Simulation summary

According to r2SCAN meta-GGA, a free-standing 2D crystal of Mg2ZnCl6 has a calculated band gap of 5.59 eV.

According to PBE+D3(BJ), the orthorhombic ordered Sn0.5Ge0.5O2 (010) surface in Cmmm, #65 (6.6 Å thick layer) has a calculated band gap of 1.27 eV.